Computed values

compound	case	functional	result
the product complex of the gas-phase reaction Hf(CH3O)(MeCp)2(CH3) + Si(NH2)4 → Hf(NHSi(NH2)3)(MeCp)2(CH3) + CH3OH	singlet; second reactant: a molecular model of an amino group; surface modeled: silicon nitride	ωB97X-D3(BJ)	interatomic distance R(Hf-O) for the bond cleaved during the reaction 4.04 Å; Hf–O Mayer BO (bond cleaved in the reaction) 0.04; interatomic distance R(H-N) for the bond cleaved during the reaction 2.06 Å; H–N Mayer BO (bond cleaved in the reaction) 0.08; r_Hf–N (bond formed during the reaction) 2.09 Å; MBO of the Hf–N bond that forms in the reaction 0.90
first intermediate in the aqueous cleavage of the Hf-O bond of Hf(OH)3-OHf(OH)3 (a cluster model of HfO2) by oxalic acid	3 further explicit waters, etchant at 1 mol/L, a path on which the metal first binds the new group; at this point: with the bond whole and a new group other than water on the metal	B3LYP-D4/C-PCM	Hf–O(leaving group) distance 2.176 Å
the first transition state in the aqueous cleavage of the Hf-O bond of Hf(OH)3-OSi(OH)3 (a cluster model of a silicate of Hf) by H3PO4	3 further explicit waters, etchant at 1 mol/L, a path on which the metal first binds the new group; at this point: Hf-O forms	B3LYP-D4/C-PCM	Hf–O(leaving group) distance 2.003 Å; imaginary frequency (absolute value) 72 1/cm; length of the forming Hf–O bond 3.231 Å; forming bond–leaving group bond angle 78 °
the first intermediate in the aqueous cleavage of the Hf-O bond of Hf(OH)3-OZr(OH)3 (a cluster model of doped or mixed HfO2) by H2O2 (keeping its O-O bond)	3 further explicit waters, etchant at 1 mol/L, a path on which the metal first binds the new group; at this point: with the bond whole and a new group other than water on the metal	B3LYP-D4/C-PCM	Hf–O(leaving group) distance 2.141 Å
reaction of HfI<sub>4</sub> with CH<sub>3</sub>OH to form Hf(CH<sub>3</sub>O)I<sub>3</sub> and HI in the gas phase	-	ωB97X-D3(BJ)	distance between the newly bonded Hf and O atoms in the first product 1.87 Å; Mayer bond index for the Hf-O bond formed in the first product 1.21; q<sub>Hirshfeld</sub>(Hf) in product 1 0.52 e; length of the newly formed H–I bond in the second product 1.61 Å; second-product Mayer bond order for the newly created H–I bond 0.99
gaseous HfOBr2⁺	doublet, cation of: dibromooxohafnium	ωB97X-D3(BJ)	distance between the hafnium and oxygen atoms 1.918 Å; distance from the hafnium centre to a ligand bromine atom 2.397 Å; θ(Br–Hf–Br) 115 °; ∠Br–Hf–O 107 °
an intermediate of the gas-phase reaction Hf(CH3O)3Cp + HOSiH2OSiH2OH → Hf(OSiH2OSiH2OH)(CH3O)2Cp + CH3OH	singlet, whose only reacting bonds are the old Hf-O and the old H-O and the new Hf-O and the new H-O, off the path; path: direct proton transfer from the second OH; second reactant: a molecular model of a pair of neighbouring silanols; surface modeled: silica	ωB97X-D3(BJ)	r_Hf–O (bond formed during the reaction) 2.42 Å; MBO of the Hf–O bond that forms in the reaction 0.38; H···O separation for the shorter bond made in the reaction 0.97 Å; Mayer bond order of the shorter H-O bond formed in the reaction 0.93; H-O distance, longer of the reaction's new bonds 3.57 Å; H-O Mayer index, longer of the reaction's new bonds 0.00
gas-phase reaction HfCpCl3 + Si(OH)(OSiH3)3 → HfCp(OH)Cl2 + SiCl(OSiH3)3	second reactant: a molecular model of a lone silanol; surface modeled: silica	ωB97X-D3(BJ)	distance between the newly bonded Hf and O atoms in the first product 1.91 Å; Mayer bond index for the Hf-O bond formed in the first product 1.13; q<sub>Hirshfeld</sub>(Hf) in product 1 0.62 e; length of the newly formed Si–Cl bond in the second product 2.06 Å; second-product Mayer bond order for the newly created Si–Cl bond 1.12; q<sub>Hirshfeld</sub>(Si) at the reaction site in the second product 0.57 e
second transition state in the aqueous cleavage of the Hf-O bond of HfF3-OSi(OH)3 (a cluster model of a silicate of Hf) by HF	3 further explicit waters, etchant at 1 mol/L, a path on which the metal first binds the new group; at this point: H transfer	B3LYP-D4/C-PCM	Hf–O(leaving group) distance 2.061 Å; imaginary frequency (absolute value) 52 1/cm
transition state 2 of the Hf(OH)<sub>3</sub>-OHf(OH)<sub>3</sub> + HF<sub>2</sub>⁻ reaction in aqueous solution (Hf–O scission, cluster model of HfO<sub>2</sub>)	1 further explicit water, etchant at 1 mol/L, a path on which the metal first binds the new group; at this point: Hf-F forms	B3LYP-D4/C-PCM	Hf–O(leaving group) distance 2.000 Å; imaginary frequency (absolute value) 90 1/cm; length of the forming Hf–F bond 3.124 Å; forming bond–leaving group bond angle 75 °
the reactant complex of the gas-phase reaction Hf(CH3O)3Cp + Si(NH2)4 → Hf(CH3O)2(NH2)Cp + Si(NH2)3(OCH3)	singlet; second reactant: a molecular model of an amino group; surface modeled: silicon nitride	ωB97X-D3(BJ)	interatomic distance R(Hf-O) for the bond cleaved during the reaction 2.08 Å; Hf–O Mayer BO (bond cleaved in the reaction) 0.81; interatomic distance R(Si-N) for the bond cleaved during the reaction 1.76 Å; Si–N Mayer BO (bond cleaved in the reaction) 1.02; r_Hf–N (bond formed during the reaction) 2.41 Å; MBO of the Hf–N bond that forms in the reaction 0.36
second intermediate in the aqueous cleavage of the Hf-O bond of Hf(OH)3-OZr(OH)3 (a cluster model of doped or mixed HfO2) by H2O2 (keeping its O-O bond)	3 further explicit waters, etchant at 1 mol/L, a path on which the metal first binds the new group; at this point: with the bond whole and a new group other than water on the metal	B3LYP-D4/C-PCM	Hf–O(leaving group) distance 2.196 Å
gas-phase reaction HfCl4 + SiH3OH → Hf(OSiH3)Cl3 + HCl	second reactant: a molecular model of a lone silanol, in its smallest model; surface modeled: silica	ωB97X-D3(BJ)	distance between the newly bonded Hf and O atoms in the first product 1.90 Å; Mayer bond index for the Hf-O bond formed in the first product 1.11; q<sub>Hirshfeld</sub>(Hf) in product 1 0.74 e; length of the newly formed H–Cl bond in the second product 1.28 Å; second-product Mayer bond order for the newly created H–Cl bond 0.99
gas-phase reaction Hf(CH3O)(MeCp)2(CH3) + HOSiH2OSiH2OH → Hf(OSiH2OSiH2OH)(CH3O)(MeCp)2 + CH4	second reactant: a molecular model of a pair of neighbouring silanols; surface modeled: silica	ωB97X-D3(BJ)	distance between the newly bonded Hf and O atoms in the first product 1.99 Å; Mayer bond index for the Hf-O bond formed in the first product 0.92; q<sub>Hirshfeld</sub>(Hf) in product 1 0.64 e; length of the newly formed H–C bond in the second product 1.10 Å; second-product Mayer bond order for the newly created H–C bond 1.00
gas-phase reaction Hf(CH3O)(MeCp)2(CH3) + B(OH)(OSiH3)2 → Hf(OB(OSiH3)2)(CH3O)(MeCp)(CH3) + MeCpH	second reactant: a molecular model of boron's hydroxyl; surface modeled: silica; MeCpH: 1-methylcyclopentadiene	ωB97X-D3(BJ)	distance between the newly bonded Hf and O atoms in the first product 1.98 Å; Mayer bond index for the Hf-O bond formed in the first product 0.87; q<sub>Hirshfeld</sub>(Hf) in product 1 0.70 e; length of the newly formed H–C bond in the second product 1.11 Å; second-product Mayer bond order for the newly created H–C bond 0.92
the transition state of the gas-phase ligand exchange Hf(CH3O)4 + Si2H6 → HfH(CH3O)3 + CH3OSiH2SiH3	singlet path	ωB97X-D3(BJ)	breaking hafnium–oxygen bond distance 2.13 Å; bond order (Mayer) of the Hf–O bond undergoing cleavage 0.48; breaking silicon–hydrogen bond distance 1.63 Å; bond order (Mayer) of the Si–H bond undergoing cleavage 0.60; length of the forming Hf–H bond 2.05 Å; Mayer's bond order for the nascent hafnium-hydrogen bond 0.32
the gas-phase reaction HfCp2Cl2 + C6H5OH → Hf(OC6H5)Cp2Cl + HCl	second reactant: a molecular model of a phenolic hydroxyl; surface modeled: an oxidised carbon mask, or a resist	ωB97X-D3(BJ)	distance between the newly bonded Hf and O atoms in the first product 1.98 Å; Mayer bond index for the Hf-O bond formed in the first product 0.95; q<sub>Hirshfeld</sub>(Hf) in product 1 0.57 e; length of the newly formed H–Cl bond in the second product 1.28 Å; second-product Mayer bond order for the newly created H–Cl bond 0.99
product complex of the gas-phase reaction Hf(CH3O)3Cp + Si(OH)(NH2)3 → Hf(OSi(NH2)3)(CH3O)2Cp + CH3OH	singlet; second reactant: a molecular model of a silanol on nitride; surface modeled: silicon nitride	ωB97X-D3(BJ)	interatomic distance R(Hf-O) for the bond cleaved during the reaction 2.36 Å; Hf–O Mayer BO (bond cleaved in the reaction) 0.30; interatomic distance R(H-O) for the bond cleaved during the reaction 2.52 Å; H–O Mayer BO (bond cleaved in the reaction) 0.00; r_Hf–O (bond formed during the reaction) 2.02 Å; MBO of the Hf–O bond that forms in the reaction 0.82
the second intermediate in the aqueous cleavage of the Hf-O bond of Hf(OH)3-OY(OH)2(H2O) (a cluster model of doped or mixed HfO2) by HF2⁻	3 further explicit waters, etchant at 1 mol/L, a path on which the metal first binds the new group; at this point: with the bond whole and a new group other than water on the metal	B3LYP-D4/C-PCM	Hf–O(leaving group) distance 2.462 Å; d(Hf–F) of the new bond 2.037 Å; angle subtended at the central atom by the added group and the leaving group 83 °
transition state of the gas-phase reaction Hf(CH3O)3Cp + cyclo[NHSiH2NHSiH2] → Hf(cyclo[NSiH2NHSiH2])(CH3O)2Cp + CH3OH	singlet path; second reactant: a molecular model of a silazane ring of two Si; surface modeled: silicon nitride	ωB97X-D3(BJ)	breaking hafnium–oxygen bond distance 2.25 Å; bond order (Mayer) of the Hf–O bond undergoing cleavage 0.49; breaking hydrogen–nitrogen bond distance 1.41 Å; bond order (Mayer) of the H–N bond undergoing cleavage 0.29; length of the forming Hf–N bond 2.22 Å; Mayer's bond order for the nascent hafnium-nitrogen bond 0.59
transition state in the aqueous cleavage of the Hf-O bond of Hf(OH)2F-OHf(OH)3 (a cluster model of HfO2) by water	3 further explicit waters, in pure water, hydrolysis; at this point: Hf-O breaks	B3LYP-D4/C-PCM	Hf–O(leaving group) distance 3.039 Å; imaginary frequency (absolute value) 81 1/cm
the third intermediate in the aqueous cleavage of the Hf-O bond of Hf(OH)3-OSi(OH)3 (a cluster model of a silicate of Hf) by HF2⁻	3 further explicit waters, etchant at 1 mol/L, a path on which the metal first binds the new group; at this point: with the bond whole and a new group other than water on the metal	B3LYP-D4/C-PCM	Hf–O(leaving group) distance 2.362 Å
transition state of the gas-phase reaction Hf(CH3O)3Cp + SiH3NHSiH3 → Hf(N(SiH3)2)(CH3O)2Cp + CH3OH	singlet path; second reactant: a molecular model of an imide bridge; surface modeled: silicon nitride	ωB97X-D3(BJ)	breaking hafnium–oxygen bond distance 2.19 Å; bond order (Mayer) of the Hf–O bond undergoing cleavage 0.56; breaking hydrogen–nitrogen bond distance 1.28 Å; bond order (Mayer) of the H–N bond undergoing cleavage 0.43; length of the forming Hf–N bond 2.34 Å; Mayer's bond order for the nascent hafnium-nitrogen bond 0.47
gaseous HfO	name: hafnium monoxide	ωB97X-D3(BJ)	distance between the hafnium and oxygen atoms 1.723 Å